When triclinic MgGaScSe2STe (P1) is calculated with HSE06, the calculated Eg (direct) is 2.437 eV and the reciprocal of the direction-averaged inverse hole effective mass is 1.002 m_e. When tetragonal Zr3In2Ga (P4/mmm) (-2.25% uniaxial strain parallel to [100]) is calculated with AM05, the calculated electronic band gap is 0.0 eV.